Calculated properties

| crystal | symmetry | method | remark | net magnetization [μB/atom] |
|---|---|---|---|---|
| aluminum antimonate (AlSbO4) | P21212 | r²SCAN+rVV10 | - | 0.00 |
| Cu2ScGaO4 | P2/m | HSE06 hybrid DFT | - | 0.00 |
| Y4InBi3As | P4/nmm | r2SCAN meta-GGA | - | 0.00 |
| La4AlTe3 | I4/mmm | r2SCAN meta-GGA | - | 0.00 |
| TiNbCoNiSi2 | Pmn21 | r2SCAN meta-GGA | - | 0.00 |
| MgZnTeSe | P3m1 | HSE06 hybrid DFT | - | 0.00 |
| Sc3Sb2 | P4/nmm | r2SCAN meta-GGA | the magnetic order is undecided | 0.10 |
| Al8NbMo3N16H8 | Pmm2 | r2SCAN meta-GGA | - | 0.00 |
| LaAlN2 | P4/nmm | r²SCAN+rVV10 | - | 0.00 |
| Al3HS4 | C2 | r2SCAN meta-GGA | - | 0.00 |
| W14O41(O2) | P-1 | r2SCAN meta-GGA | - | 0.00 |
| Be2Au4O5(OH)3F3 | P21/m | r²SCAN+rVV10 | - | 0.00 |
| LaPd2Sn | Pmma | r2SCAN meta-GGA | - | 0.00 |
| CsLi2Zn10Al3 | P-62m | r²SCAN+rVV10 | - | 0.00 |
| Zn4(NH2)(OH)2F5 | Pm | HSE06 hybrid DFT | - | 0.00 |
| LaPd2Ge | Pnma | r2SCAN meta-GGA | - | 0.00 |